{"compound": "Ni9GeSb2", "space_group": "P4/mmm", "system": "-2% uniaxial strain along [001]", "method": "MVS", "electronic density of states near the Fermi level (within about 0.4 eV) [states/eV per atom]": 0.650}
{"compound": "silver bismuth oxide Ag5BiO5", "space_group": "C2/m", "method": "PBEsol", "electronic density of states near the Fermi level (within about 0.4 eV) [states/eV per atom]": 0.343}